Simulation summary

* tetragonal Zr3Zn2In (space group P4/mmm, tetragonal): PBEsol DOS within ~0.2 eV of EF 0.805 states/eV per atom, G_VRH 47.96 GPa, VRH-averaged elastic modulus E 125.4 GPa, elastic modulus C11 144.7 GPa, elastic modulus C12 88.05 GPa, elastic modulus C13 89.61 GPa
* trigonal SrCaAu2Ga2 (space group P-3m1, trigonal), uniaxial [1-100] strain of +1.5%: HISS DOS within ~0.2 eV of EF 0.415 states/eV per atom, strain energy 1.226 meV/atom, uniaxial stress (tension positive) 1.316 GPa
* tetragonal Al5Y (space group P4/mmm, tetragonal): BEEF-vdW (remark: doubtful) DOS within ~0.2 eV of EF 0.472 states/eV per atom
* Ti6CSb2 (space group P-62m): BLYP DOS within ~0.2 eV of EF 0.977 states/eV per atom
* orthorhombic TiTa2Ru (space group Immm, orthorhombic): SOGGA DOS within ~0.2 eV of EF 0.584 states/eV per atom, Fermi velocity averaged over the Fermi surface 5.110 10⁵ m/s
* hexagonal SrNiP (space group P-6m2, hexagonal): LDA DOS within ~0.2 eV of EF 0.624 states/eV per atom, Fermi velocity averaged over the Fermi surface 4.340 10⁵ m/s
* Sc4Cu3 (space group R-3m): r²SCAN+SOC DOS within ~0.2 eV of EF 0.811 states/eV per atom
* monoclinic In2Te (space group C2/m, monoclinic), ε_biax = -4.5% in the (001) plane, all other strains zero: HSE06 DOS within ~0.2 eV of EF 0.284 states/eV per atom